Calculated properties

DFT-r2SCAN run on Zn₅Al [C2/m] finished: interband ε2 (0.5 eV) = 184, interband ε2 (0.75 eV) = 75, interband ε2 (1 eV) = 29, interband ε2 (1.25 eV) = 15, interband ε2 (1.5 eV) = 8.6, interband ε2 (2 eV) = 5.2
DFT-r2SCAN run on V6AlSb [Pm-3] finished: interband ε2 (3 eV) = 19, interband ε2 (5 eV) = 8.7
DFT-r2SCAN run on TiTa2Si6 [C222] finished: interband ε2 (3 eV) = 20, interband ε2 (5 eV) = 21
DFT-r2SCAN run on Zn₂In₂F₇ [C2/m] finished: interband ε2 (3 eV) = 1.7, interband ε2 (5 eV) = 3.1
DFT-r2SCAN run on Bi₃ScO₇ [C222₁] finished: interband ε2 (0.5 eV) = 34, interband ε2 (0.75 eV) = 11, interband ε2 (1 eV) = 3.2, interband ε2 (1.25 eV) = 1.2, interband ε2 (1.5 eV) = 1.4, interband ε2 (2 eV) = 2.7
DFT-r2SCAN run on CoIrAl₂ [Fm3̄m] finished: interband ε2 (0.5 eV) = 31, interband ε2 (0.75 eV) = 27, interband ε2 (1 eV) = 24, interband ε2 (1.25 eV) = 19, interband ε2 (1.5 eV) = 21, interband ε2 (2 eV) = 15
DFT-r2SCAN run on Ta₈Al₇ [P4₂/mnm] finished: interband ε2 (3 eV) = 17, interband ε2 (5 eV) = 11
DFT-r2SCAN run on CaZn₃Al [I4mm] finished: interband ε2 (0.5 eV) = 40, interband ε2 (0.75 eV) = 29, interband ε2 (1 eV) = 23, interband ε2 (1.25 eV) = 20, interband ε2 (1.5 eV) = 18, interband ε2 (2 eV) = 12
DFT-r2SCAN run on YMg₄S₅ [I4/mmm] finished: interband ε2 (3 eV) = 1.2, interband ε2 (5 eV) = 4.1
DFT-r2SCAN run on WRh2Ir [Amm2] finished: interband ε2 (0.5 eV) = 61, interband ε2 (0.75 eV) = 46, interband ε2 (1 eV) = 35, interband ε2 (1.25 eV) = 32, interband ε2 (1.5 eV) = 34, interband ε2 (2 eV) = 42
DFT-r2SCAN run on Zr2CoIr3Si4 [P-4m2] finished: interband ε2 (3 eV) = 14, interband ε2 (5 eV) = 8.6
DFT-r2SCAN run on Cu8As2P [Immm] finished: interband ε2 (0.5 eV) = 65, interband ε2 (0.75 eV) = 45, interband ε2 (1 eV) = 30, interband ε2 (1.25 eV) = 26, interband ε2 (1.5 eV) = 24, interband ε2 (2 eV) = 17